DFT results

Nb5TaC3S6 in #8; r2SCAN+D3(BJ); ⟨d⟩ from the S site to its 3 NNs 2.484 Å
ZnCuPtSr in #160; vdW-DF3-opt1; heat of formation -0.5 eV/atom
Cd7Cu in Cmmm; DFT-PBEsol; cell volume per atom 20 Å³/atom
CuPtW in #107; DFT-PBEsol; average DOS within approximately ±0.2 eV of the Fermi level 0.476 states/eV per atom; avg. Fermi velocity vF 4.583 10⁵ m/s
SnTe2 in #186, -1.5% uniaxial strain along [0001]; r2SCAN+rVV10; average DOS within approximately ±0.2 eV of the Fermi level 0.342 states/eV per atom
ZnPt2Mn in #166; PBEsol+DMFT; calculated band gap 0.0 eV
ordered Mg0.25Cd0.75Te in #42; PET-OMat-S (machine-learned potential); cell volume per atom 36 Å³/atom
CO2 in #136, started as P42/mnm; rVV10; heat of formation -1.4 eV/atom
AlFe2Ti in #123, -2.25% biaxial strain in the (100) plane; DFT-PBEsol; average DOS within approximately ±0.2 eV of the Fermi level 1.074 states/eV per atom; avg. Fermi velocity vF 2.053 10⁵ m/s; degree of spin polarisation around EF -46.85 %; highest spin magnetic moment among all atomic sites 0.349 μB; E(ε) − E(0) 14.19 meV per atom; direction-averaged in-plane stress σip (positive for tension) -8.727 GPa
HgLi2SiSSe3 in #1, P1 order with 50% unlike pairs; PET-OMat-S (machine-learned potential); bulk modulus B 33 GPa
PtHfS4 in #164; DFT-PBEsol (remark: doubtful: it includes the strain energy of another functional's geometry); heat of formation -1.1 eV/atom
TaRbCl6 in #166; DFT (r2SCAN); heat of formation -1.8 eV/atom [measured: TaRbCl6 (phase not stated): formation enthalpy -1363.9 kJ/mol (single crystal, 298 K)]
Co2BaSi in #194, -1.2% biaxial strain in the (0001) plane; PET-OMat-S (machine-learned potential); E(ε) − E(0) 3.834 meV per atom; direction-averaged in-plane stress σip (positive for tension) -2.553 GPa
Ni2Co3Cu in #38; DFT (r2SCAN); heat of formation 0.1 eV/atom
Al2CuIr in #67, -1.6% uniaxial strain along [010]; HSEsol; cell volume per atom 13 Å³/atom
C8H9NOS in #2; DFT (LDA) (remark: doubtful); harmonic average of the effective mass of holes over crystal directions 3.542 mₑ
IrMo in #62, -3% uniaxial strain along [001]; MS1; average DOS within approximately ±0.4 eV of the Fermi level 0.736 states/eV per atom
CuCoCa2N2 in #47; PBEsol+DMFT; calculated band gap 0.0 eV
VNb2Si2 in #127; DFT-PBEsol; reflectivity at 589 nm 52.92 %; refractive index at 589 nm 3.383; refractive index at 193 nm 2.030; extinction coefficient k at 193 nm 2.168
K4Co7O16 in P21; DFT-PBEsol; bulk modulus B 73 GPa
Pd3PtNi6 in Pm, Pm order with 18% unlike pairs; hybrid DFT (HSE06) (remark: doubtful: it includes the strain energy of another functional's geometry); E_rel (reference: Pm ordering, 54% unlike pairs) -7.112 meV per atom
ordered MnSi0.5Ge0.5 in #4, +1.6% biaxial strain in the (001) plane; DFT-PBEsol; average DOS within approximately ±0.2 eV of the Fermi level 0.722 states/eV per atom; degree of spin polarisation around EF -39.16 %; highest spin magnetic moment among all atomic sites 1.126 μB; E(ε) − E(0) 7.936 meV per atom; direction-averaged in-plane stress σip (positive for tension) 6.429 GPa
Sn2Cu3Ni3 in #47; DFT (r2SCAN); average DOS within approximately ±0.2 eV of the Fermi level 0.514 states/eV per atom; shear modulus (VRH average) 46.71 GPa; Young's modulus (Voigt–Reuss–Hill average) 127.6 GPa; polycrystalline Poisson's ratio ν (Hill average) 0.365; aggregate compressional wave velocity VP 4.811 km s⁻¹; transverse elastic wave velocity in the polycrystal 2.216 km s⁻¹
SnNi5P in #123; DFT (r2SCAN); heat of formation -0.3 eV/atom
Ir8Li3HgGe4 in I4/mmm; PET-OMAD-S (machine-learned potential); cell volume per atom 14 Å³/atom
Nb2Al in I4/mmm; DFT (r2SCAN); C13 110.7 GPa; C33 228.4 GPa; C44 34.24 GPa; polycrystalline Poisson's ratio ν (Hill average) 0.361; aggregate compressional wave velocity VP 5.710 km s⁻¹; transverse elastic wave velocity in the polycrystal 2.666 km s⁻¹
HfZr3Si2Ge2 in Pm, on the lattice of HfTi3Si2Ge2; DFT (r2SCAN); average nearest-neighbor distance ⟨dNN⟩ 2.534 Å; ⟨d⟩ from the Zr site to its 7 NNs 2.686 Å
AlCoFe2C in #123; DFT (LDA) (remark: doubtful); bulk modulus B 271 GPa
Pt3Co in #129, on the lattice of CoMn3; BEEF-vdW; average DOS within approximately ±0.2 eV of the Fermi level 1.083 states/eV per atom; degree of spin polarisation around EF -4.39 %
Mg2YWO6 in R3; DFT (r2SCAN); average DOS within approximately ±0.2 eV of the Fermi level 0.679 states/eV per atom
Co3Ni2 in P4/mmm, +1.5% biaxial strain in the (110) plane; DFT-PBEsol; cell volume per atom 11 Å³/atom
ScIn3C3 in P63/mmc; DFT-PBEsol; θD^el 444.8 K